First-principles data

When monoclinic CsKIn2Sb8 (P2) (temperature: 600, carriers: electrons, doping: 19) is calculated with strained cells' stresses (r2SCAN+rVV10), the AMSET input longitudinal modulus is 30 GPa. We ran strained cells' stresses (r2SCAN) on cubic Hf3N4 (I-43d) and found that its AMSET input longitudinal modulus is 372 GPa. When Ca6Sn2NH (Fm-3m) (temperature: 600, bands: hse06, carriers: holes, doping: 19) is calculated with strained cells' stresses (r2SCAN), the AMSET input longitudinal modulus is 100 GPa. When NbCoGe (F-43m) (temperature: 300, bands: hse06, carriers: holes, doping: 19) is calculated with strained cells' stresses (r2SCAN), the AMSET input longitudinal modulus is 339 GPa. When trigonal Hg2W3MoSe8 (P-3m1) (temperature: 600, bands: hse06, carriers: electrons, doping: 19) is calculated with strained cells' stresses (r2SCAN+rVV10), the AMSET input longitudinal modulus is 80 GPa. When hexagonal W7MoTe16 (P-6m2) (temperature: 900, bands: hse06, carriers: electrons, doping: 19) is calculated with strained cells' stresses (r2SCAN+rVV10), the AMSET input longitudinal modulus is 83 GPa. When orthorhombic YGeSbTe4 (Pnma) (temperature: 900, bands: hse06, carriers: holes, doping: 19) is calculated with strained cells' stresses (r2SCAN), the AMSET input longitudinal modulus is 41 GPa. We ran strained cells' stresses (r2SCAN) on CuAuWTe4 (P-42c) (temperature: 600, bands: hse06, carriers: holes, doping: 19) and found that its AMSET input longitudinal modulus is 41 GPa. We ran strained cells' stresses (r2SCAN) on In2S3 (I41/amd) (temperature: 900, bands: hse06, carriers: holes, doping: 19) and found that its AMSET input longitudinal modulus is 87 GPa. We ran strained cells' stresses (r2SCAN+rVV10) on Pb2TeSe (R-3m) (temperature: 900, bands: hse06, carriers: electrons, doping: 19) and found that its AMSET input longitudinal modulus is 87 GPa. When monoclinic AuS (P2_1/c) (temperature: 600, bands: hse06, carriers: holes, doping: 19) is calculated with strained cells' stresses (r2SCAN+rVV10), the AMSET input longitudinal modulus is 86 GPa. When BiIrS (P213) (temperature: 600, bands: hse06, carriers: holes, doping: 19) is calculated with strained cells' stresses (r2SCAN+rVV10), the AMSET input longitudinal modulus is 255 GPa.